{"compound": "Ge2SnTe3", "space_group": "P3m1, trigonal", "method": "r²SCAN", "high-frequency relative permittivity": 39.42}
{"compound": "TiVB4", "space_group": "Immm", "method": "r²SCAN", "mass per unit volume [g/cm3]": 4.84, "energy relative to competing phases [meV per atom]": 6, "cohesive energy [eV atom⁻¹]": 6.63, "electronic density of states at the Fermi level N(EF) [per eV per atom]": 0.29}
{"compound": "Li2RuO3 (lithium ruthenate)", "space_group": "P21/m, monoclinic", "system": "no spin", "method": "r²SCAN", "average volume per atom [Å³ per atom]": 8.6}
{"compound": "SnS", "space_group": "Pnma", "method": "vdW-DF-cx", "mass per unit volume [g/cm3]": 5.33, "energy relative to competing phases [meV per atom]": 5, "measured": "density = 5.08 g/cm³ (orthorhombic)"}
{"compound": "cubic barium chloride", "method": "r²SCAN+rVV10", "mass per unit volume [g/cm3]": 3.57, "cohesive energy [eV atom⁻¹]": 4.63, "measured": "BaCl2 (Pnma): density = 3.9 g/cm³ (given as relative density), cohesive energy = 305.5 kcal/mol (experimental atomization energy per formula unit)"}
{"compound": "Li2NNi", "space_group": "P6/mmm, hexagonal", "method": "GGA-PBEsol", "total magnetic moment per atom [μ_B/atom]": 0.00}
{"compound": "Ga3Si5P2", "space_group": "R3m", "method": "r²SCAN", "mass per unit volume [g/cm3]": 3.33, "energy relative to competing phases [meV per atom]": 28, "cohesive energy [eV atom⁻¹]": 4.04, "electronic density of states at the Fermi level N(EF) [per eV per atom]": 0.11}
{"compound": "ZrNi4Be8", "space_group": "I4/mmm", "method": "GGA-PBE", "average volume per atom [Å³ per atom]": 9.9}
{"compound": "HNNa2O4", "space_group": "P1, triclinic", "method": "r²SCAN+rVV10", "total magnetic moment per atom [μ_B/atom]": 0.00}
{"compound": "Fe3GaH", "space_group": "Pm-3m", "method": "PBE, from the Fermi surface", "average Drude plasma frequency [eV]": 3.52}
{"compound": "BLuPt", "space_group": "Pnma, orthorhombic", "method": "GGA-PBE", "average volume per atom [Å³ per atom]": 15.1}
{"compound": "SrGa4O7", "space_group": "C2/c", "method": "an optimally tuned hybrid (PBE-based, with a spin-orbit correction)", "theoretical lowest direct band gap minus fundamental band gap from the optimally tuned hybrid [eV]": 0.00}
{"compound": "Li2GeS3 (lithium metathiogermanate)", "space_group": "C2/m, monoclinic", "method": "r²SCAN", "mass per unit volume [g/cm3]": 3.06, "energy relative to competing phases [meV per atom]": 124, "cohesive energy [eV atom⁻¹]": 3.55}
{"compound": "CHg2NS", "space_group": "Cm, monoclinic", "method": "HSE", "theoretical bandgap [eV]": 1.28}
{"compound": "IRb6Se", "space_group": "Amm2, orthorhombic", "method": "r²SCAN", "maximum local magnetic moment [μ_B]": 0.05, "magnetisation μ0M [T]": 0.00, "abs(P(EF)) [%]": 0.0}
{"compound": "monoclinic zinc diarsenide", "method": "r²SCAN+rVV10, averaged at 300 K", "average effective mass of holes [m_0]": 0.31, "measured": "hole mass = 2.45 m_e (monoclinic)"}
{"compound": "ClRe3Se4", "space_group": "P-1, triclinic", "method": "r²SCAN+rVV10, averaged at 300 K", "average effective mass of holes [m_0]": 0.98}
{"compound": "L12 ScAl3", "space_group": "Pm-3m", "method": "r²SCAN", "r2SCAN square-wire resistivity ρ (w = 8 nm, T = 300 K) [μΩ-cm]": 26.3}
{"compound": "ZnC2 (zinc acetylide)", "space_group": "P-3m1, trigonal", "system": "wavelength: 633, thickness: 10", "method": "r²SCAN, from the optical spectrum", "Drude plasma energy ħω_p [eV]": 5.18}
{"compound": "CH3NH3SnBr3", "space_group": "Pm, monoclinic", "method": "r²SCAN+rVV10", "total magnetic moment per atom [μ_B/atom]": 0.00}
{"compound": "fluorite-type In2Pt", "method": "GGA-PBEsol", "resistivity of a square wire of width 8 nm at room temperature, including spin-orbit coupling [μΩ-cm]": 17.6}
{"compound": "VO(OH) (vanadium oxyhydroxide)", "space_group": "Cmc21, orthorhombic", "method": "r²SCAN+D4", "mass per unit volume [g/cm3]": 3.83, "energy relative to competing phases [meV per atom]": 29, "measured": "VO(OH) (montroseite, Pnma): density = 4 g/cm³"}
{"compound": "AgBa2NaO4", "space_group": "I4/mmm, tetragonal", "method": "r²SCAN+rVV10", "mass per unit volume [g/cm3]": 5.89, "energy relative to competing phases [meV per atom]": -46, "cohesive energy [eV atom⁻¹]": 4.46}
{"compound": "Cl6CuGeHo", "space_group": "R3, rhombohedral", "method": "r²SCAN", "remark": "without LO-TO splitting", "maximum zone-center phonon frequency (no LO-TO splitting) [cm^-1]": 297}
{"compound": "FeSe2Tl", "space_group": "I-42d, tetragonal", "method": "r²SCAN", "mass per unit volume [g/cm3]": 6.14, "cohesive energy [eV atom⁻¹]": 3.38}
{"compound": "HgTl2", "space_group": "I4/mmm", "method": "r²SCAN", "formation energy from the elements [eV atom⁻¹]": 0.00}
{"compound": "CaGa2Ge2O8", "space_group": "P-1", "method": "r²SCAN", "mh* along the heaviest direction [m_0]": 31.49, "splitting between the top two valence bands at the VBM [eV]": 0.56, "closest approach in energy of the next band to the lowest conduction band in the vicinity of the CBM [eV]": 3.21, "minimum splitting between the top two valence bands near the VBM [eV]": 0.33, "absolute CBM offset between spin channels [eV]": 0.00, "abs(Ev↑ − Ev↓) [eV]": 0.00}
{"compound": "Ca2N2Zn", "space_group": "I4/mmm, tetragonal", "method": "r²SCAN, averaged at 300 K", "average effective mass of holes [m_0]": 1.08}
{"compound": "ordered Mg0.5Zn0.5O", "space_group": "I41/amd, tetragonal", "system": "temperature: 300, bands: hse06, carriers: holes, doping: 19", "method": "AMSET (r²SCAN's bands fitted to HSE06's, with spin-orbit coupling)", "hole mobility at room temperature (AMSET) [cm²/Vs]": 45, "AMSET hole mobility along the second-best axis at room temperature [cm²/Vs]": 67, "ratio of POP to total scattering rate for holes in the pristine crystal at room temperature [%]": 95, "polar optical phonon scattering rate of holes in the pure crystal at room temperature [per ps]": 40.2, "hole mobility at p = 10¹⁹ cm⁻³ and 300 K (AMSET) [cm²/Vs]": 44, "AMSET electrical conductivity at room temperature for a hole concentration of 10¹⁹ cm⁻³ [S/cm]": 70}
{"compound": "CoH5K2Sr", "space_group": "I4mm, tetragonal", "method": "r²SCAN", "total magnetic moment per atom [μ_B/atom]": 0.00}
{"compound": "Br3I4LaRa2", "space_group": "P21, monoclinic", "method": "r²SCAN+rVV10", "lowest optic-mode frequency ω_opt,min [cm^-1]": 22, "frequency of the highest phonon mode [cm^-1]": 163}
{"compound": "GaNTi2", "space_group": "P63/mmc, hexagonal", "method": "r²SCAN", "formation energy from the elements [eV atom⁻¹]": -1.33}